1. Ba3CaPdO6 [R-3c], at 600 K: r2SCAN heat-carrier mean free path (median) 18 nm, median speed of heat-carrying phonons 2.7 km s⁻¹, median lifetime of heat-carrying phonons 5.5 ps
2. Ag3Mg2SbO6 [P3112]: r2SCAN (remark: signs depend on the cell's orientation) Pockels tensor component r22 0.00 pm/V, Pockels tensor component r41 0.00 pm/V
3. PtGeSeS2 [C2/m], mobile electrons: HSE06 + spin-orbit coupling thermopower at 300 K for a doping level of 1e+18 cm⁻³ -376 μV K⁻¹, thermopower at 300 K for a doping level of 1e+19 cm⁻³ -188 μV K⁻¹, thermopower at 300 K for a doping level of 1e+20 cm⁻³ -58 μV K⁻¹
4. Sr2IrO5 [Pnma]: r2SCAN average volume per atom 13.5 Å3/atom